Calculated properties

α-cristobalite SiO2(101) with 4.9 F per nm², ligand transfer F* + AlCl(CH3)2 → CH3* + AlFCl(CH3), which hands CH3 to a top Si atom (originally bonded to 3 O and 1 F), 1.63 nm² cell | r2SCAN+rVV10 | net Bader charge on the reacting Si atom at the saddle point 3.31 e | net Bader charge on the reacting F atom at the saddle point -0.92 e | net Bader charge on the reacting Al atom at the saddle point 2.46 e | net Bader charge on the reacting C atom at the saddle point -0.86 e